- wurtzite Al0.67Sc0.33N(0001) capacitor with short-circuited Mo(110) electrodes, 8 cation planes thick, ordered alloy with zigzag chains of the rarer cation, bcc Mo strained to fit the film, abrupt single-domain model, with 1 N removed and 1 O added for each outermost cation at its top interface, polarized away from the top interface, planes counted from the interface that the polarization points away from: r²SCAN+rVV10 (remark: not checked against measurements) PDOS of cation plane 1 at the Fermi level 0.089 per eV per cation, PDOS of cation plane 2 at the Fermi level 0.0039 per eV per cation, PDOS of cation plane 3 at the Fermi level 0.00077 per eV per cation, PDOS of cation plane 4 at the Fermi level 0.00015 per eV per cation, PDOS of cation plane 5 at the Fermi level 0.00028 per eV per cation, PDOS of cation plane 6 at the Fermi level 0.0014 per eV per cation